{"compound": "Si0.5Ge0.5(100)-(2×1), with one H on each dimer atom", "system": "cell's unreacted Ge-H bonds (2, held in place) around the step Si-H* + Hf(NMe2)4 → Si-Hf(NMe2)3* + HNMe2, 1.2 nm² cell", "method": "PBEsol Born charges", "remark": "not checked against measurements; one random arrangement of the alloy; rough, from few k-points", "summed infrared intensity of their stretches (before the step, field normal to the surface) [km/mol]": 49}
{"compound": "removal of one fluorine atom from an isolated GeF2(OH) molecule to leave GeF(OH)", "method": "r²SCAN-D4//ωB97X-D3(BJ)", "remark": "not checked against measurements", "bond dissociation energy at 0 K [eV]": 3.14}